compound; symmetry; theory; remark; result
monoclinic calcium metaniobate (CaNb2O6); No. 12; DFT (r2SCAN); doubtful: the cells may differ in a second way, such as a distortion that only some of them made, so their differences needn't come from the stated change; average distance from Nb to its 5 nearest neighbors 1.973 Å
monoclinic NbVW2O10; No. 5; DFT (r2SCAN); -; "average distance from Nb to its 5 nearest neighbors 1.970 Å; average distance from V to its 5 nearest neighbors 1.963 Å"
Li2Ta5NbO16; Pc; DFT (r2SCAN); -; "average distance from Nb to its 5 nearest neighbors 1.956 Å; average distance from Ta to its 5 nearest neighbors 1.963 Å"
orthorhombic NbVO5; No. 31; HSE06+D3; -; average distance from Nb to its 5 nearest neighbors 1.941 Å